{"formula": "Al(C2H5)3* → Al(C2H5)2* + C2H5* on Al/RuAl(100) (Al-terminated substrate, 14.9 added Al/nm²)", "case": "A = 1.07 nm²", "xc": "RPBE//rev-vdW-DF2", "remark": "an adsorbed state may be short-lived; the layer is metastable; no saddle, as the path falls straight to the products; the top lies below the separated reactants or products", "barrier along the proposed path, relative to the adsorbed reactant [eV]": -0.02}
{"formula": "a-In–Ga–Zn–O with cation ratio In:Ga:Zn = 1:3:6", "case": "O atom (bonded to 3 Ga and 1 Zn; 3.14 Å from the defect) at an O vacancy holding one H (charge +1; as H on metal; the missing O was bonded to 1 Ga and 3 Zn; nearest metals Zn at 1.8 Å, Zn at 1.9 Å, Zn at 2.3 Å, Ga at 2.8 Å and Zn at 3.3 Å)", "xc": "HSE06 on r²SCAN geometries", "remark": "such values missed their lab check; a learned potential made the glass", "¹⁷O C_Q [MHz]": 1.66}
{"formula": "methylated amorphous SiO2 (a model of SiOCH), with 2.8 Si-CH3 and 1.4 OH per nm²", "case": "reaction O-H* + RuCp2 → O-Ru(C5H5)* + CpH (RuCp2 = bis(cyclopentadienyl)ruthenium) at a full inhibitor layer of acetic acid (bound by AcOH + OH* → C2H3O2* + H2O; 0.7 per nm²), 1.45 nm² cell, gas at 10 Pa", "xc": "transition-state theory on r²SCAN+rVV10", "remark": "not checked against measurements; one patch of a glass that a learned potential made; the slab may have a lower form; with estimated vibrations", "log10(k_des/s⁻¹) of the gaseous product at 250 °C": 5.3, "log10 of the reaction probability at 250 °C": -24.4}
{"formula": "a-In–Ga–Zn–O with cation ratio In:Ga:Zn = 1:1:2", "case": "In atom (bonded to 5 O and 1 H; to 5 O without the defect; 2.14 Å from the defect) at an O vacancy holding one H (charge -1; as H on metal; the missing O was bonded to 1 In and 2 Zn; nearest metals Zn at 1.6 Å, Zn at 1.9 Å, In at 2.0 Å, Zn at 3.0 Å and Zn at 3.1 Å)", "xc": "r2SCAN meta-GGA", "remark": "not checked against measurements; a learned potential made the glass; it may ionize in a larger cell; metals trap two of the electrons, and in HSE06 such forms are almost never as stable as charge +1; without the cell's charged background, about 0.2 eV higher per unit of positive charge; with the core hole its sign may differ", "ΔE_B(In 1s, initial state) with respect to the pristine-film In average [eV]": 0.02, "initial-state In 1s core-level binding energy shift relative to the same atom in the defect-free structure [eV]": -0.07}